Calculated properties

Calculations on Si–N bond cleavage in the silicon oxynitride cluster model Si(OSiH3)2(NH2)-NHSiH3 by HF in aqueous solution (3 further explicit waters, etchant at 1 mol/L, associative path) with LC-ωPBE-D3(BJ)/SMD//B3LYP-D4 (remark: this method missed its lab check) yield a Gibbs free energy of the third intermediate (adduct) relative to the separated reactants at 25 °C of -42.8 kJ mol⁻¹, a ΔG(TS4) vs. separated reactants (Si–N cleavage, 25 °C) of -22.2 kJ mol⁻¹ and a free energy of the product complex with respect to the isolated reactants at 25 °C of -61.7 kJ mol⁻¹. With optB88-vdW//rev-vdW-DF2, we obtain for MoF5(ads) on F-precovered Mo(110) with an F areal density of 7.1 × 10^14 cm⁻² (1.12 nm² cell) (remark: the same calculation in rev-vdW-DF2 missed its lab check on clean surfaces; the layer rearranges into a higher form than its reference, and a lower one may exist; it may split as it lands) an Ead (negative = bound) of -3.32 eV. With r2SCAN-D4//ωB97X-D3(BJ), we obtain for gaseous ZrOCl (name: chlorooxozirconium) (remark: not checked against measurements) an IE_v of 7.27 eV, an AIE of 7.21 eV, an EA_v of 1.38 eV, an EA_ad of 1.46 eV and a vertical electron detachment energy of the anion of 1.50 eV. Calculations on the Na + Zn system (two neutral atoms in free space) (lowest electronic state found, head-on collision, by centre-of-mass energy) with scalar-relativistic LDA (remark: not checked against measurements) yield an internuclear separation at closest approach for E = 1000 eV of 0.4318 Å and an internuclear separation at closest approach for E = 3000 eV of 0.2848 Å.